orthorhombic K₂PdSb₂ (space group Cmcm, No. 63) was studied in r²SCAN+rVV10 (remark: without LO-TO splitting), where its top zone-centre optical mode equals 231 cm-1.
tetragonal Sr₂RhH₄ (space group I4/mmm, No. 139) was studied in DFT (PBEsol), where its smallest principal value of the phonon-limited resistivity tensor at room temperature equals 12.68 μΩ·cm, its ratio of the largest to the smallest principal resistivity equals 2.94, its phonon contribution to the electrical resistivity at 77 K (Ziman formula) equals 2.40 μΩ·cm, its phonon-limited (1/ρ)(dρ/dT) at room temperature equals 0.449 % per K, its Drude relaxation time at room temperature equals 26.3 fs and its PBEsol plasma energy equals 3.38 eV.
hexagonal LuBr₃ (space group P6₃/mmc, No. 194) was studied in r²SCAN+rVV10, where its net magnetization equals 0.00 μB/atom.
Within HSE06 hybrid DFT, rhombohedral CsRb(N₃)₂ (space group R3̄m, No. 166) is found to have a theoretical minimum direct energy gap of 5.03 eV and a theoretical E_gap with SO coupling of 5.02 eV.
Within r²SCAN+rVV10, orthorhombic KCl₃ (space group Pnnm, No. 58) is found to have a net magnetization of 0.00 μB/atom.
tetragonal LaI₂ (space group I4/mmm, No. 139) was studied in r²SCAN+rVV10, where its theoretical band-gap energy equals 0.00 eV. Measurements on it find a band gap of 0 eV (metallic, no gap).
double perovskite Ba₂DyTaO₆ (space group I4/m, No. 87) was studied in r2SCAN meta-GGA, where its formation enthalpy equals -3.49 eV/atom.
Within DFT (PBEsol), cubic AgOsO₃ (space group Fd3̄m, No. 227) (wavelength: 555, thickness: 200) is found to have a ΔR between polarizations at 555 nm of 0 points.
Within DD-r²SCANH with spin-orbit coupling, half-Heusler LiZnSb is found to have an E_g^dir − E_g (DD-r2SCANH) of 0.49 eV.
Within DFT (PBEsol), hexagonal Tb₂PbC (space group P6₃/mmc, No. 194) (remark: 4f moments left out) is found to have a net magnetization of 0.00 μB/atom.
Within HSE06+D3, orthorhombic LuTeI (space group Pmmn, No. 59) is found to have a volume per atom of 34.4 Å3/atom.
Within r²SCAN, for the best-conducting or the mean polarisation, tetragonal GaSb₂O₆ (space group P4₂/mnm, No. 136) is found to have a lowest plasmon energy for the electric field along the most conductive direction or averaged over directions of 1.48 eV.
monoclinic HgGa₂Te₄ (space group Pc, No. 7) was studied in r2SCAN meta-GGA, where its net magnetization equals 0.00 μB/atom.
Within DFT (PBEsol), ScBC (space group P-6m2) is found to have a formation enthalpy of -0.72 eV/atom.
Within r²SCAN+rVV10, TlIrS2 (space group R-3m) is found to have a mass density of 9.49 g/cm^3, an energy of cohesion of 4.47 eV/atom and a DOS(E_F) of 0.063 per eV per atom.
Within r2SCAN meta-GGA, monoclinic NdTiNbO₆ (space group P2₁/c, No. 14) (remark: 4f moments left out) is found to have a net magnetization of 0.00 μB/atom.
Within r2SCAN meta-GGA, trigonal Li₂MgS₂ (space group P3̄m1, No. 164) is found to have a formation enthalpy of -1.56 eV/atom.
tetragonal LiCu₂VS₄ (space group P4̄2m, No. 111) (temperature: 300) was studied in Boltzmann equation in PET-MAD, on a structure that the potential relaxed and DFT didn't, where its average κ_L at room temperature (MLIP, BTE) equals 7.62 W m⁻¹ K⁻¹, its highest principal lattice thermal conductivity at room temperature from the Peierls–Boltzmann equation with a machine-learned force field equals 9.81 W m⁻¹ K⁻¹, its κ_L along the lowest-κ direction at room temperature (MLIP, BTE) equals 3.23 W m⁻¹ K⁻¹, its anisotropy factor κ_lat(max)/κ_lat(min) at room temperature from the BTE with MLIP force constants equals 3.03, its average isotopically pure lattice thermal conductivity at room temperature (BTE, machine-learning potential) equals 7.68 W m⁻¹ K⁻¹ and its average phonon linewidth-to-frequency ratio at room temperature from the Boltzmann transport equation with a machine-learned interatomic potential equals 2.0 %.
tetragonal SrMgBi₂ (space group P4/nmm, No. 129) was studied in r2SCAN meta-GGA, where its minimum optical phonon frequency at q = 0 equals -73 cm-1 and its highest Γ-point phonon frequency without LO–TO splitting equals 260 cm-1.
Within r²SCAN+D4, AtO3H (space group P212121) is found to have a mass density of 7.07 g/cm^3 and a decomposition energy ΔE_d (compound minus competing phases) of 19 meV atom⁻¹.
Within HSE06 hybrid DFT, orthorhombic LiAuTe (space group Cmcm, No. 63) is found to have a volume per atom of 27.8 Å3/atom.
Within r2SCAN meta-GGA, hexagonal AcPO₄ (space group P6₂22, No. 180) (temperature: 300) is found to have a κ_L along the highest-κ direction at room temperature (r2SCAN, BTE) of 5.44 W m⁻¹ K⁻¹, a minimum over directions of the r2SCAN lattice thermal conductivity (LTC) at room temperature of 2.87 W m⁻¹ K⁻¹, a lattice thermal conductivity anisotropy κ_max/κ_min at room temperature (r2SCAN) of 1.9, an average lattice thermal conductivity κ_L at room temperature without isotope scattering (Boltzmann transport equation, r2SCAN) of 3.74 W m⁻¹ K⁻¹, an average frequency-normalised phonon broadening at room temperature at the r2SCAN level of 1.8 % and a proportion of κ_L due to wave-like phonon tunnelling at room temperature (Boltzmann equation, r2SCAN) of 5 %.
Within r²SCAN+rVV10, Na2CuSbBr6 (space group R3) is found to have a formation enthalpy of -1.02 eV/atom.
Within r²SCAN+rVV10, monoclinic Na₂H(OH) (space group P2₁/m, No. 11) is found to have a net magnetization of 0.00 μB/atom.